Computed values

Calculations on the Tl(0001)/monolayer MoSi2N4 contact with r²SCAN+rVV10 yield a Wad (unrelaxed) of 0.329 J m⁻², a monolayer–substrate separation of 3.412 Å, a contact work function of 3.593 eV and a vacuum level (VL) shift due to the added sheet of -0.050 eV.

With r²SCAN+rVV10, we obtain for monolayer MoSSe (S side down) on TiC(100) a Wad (unrelaxed) of 0.482 J m⁻², a monolayer–substrate separation of 3.005 Å, a contact work function of 4.668 eV and a vacuum level (VL) shift due to the added sheet of -0.623 eV.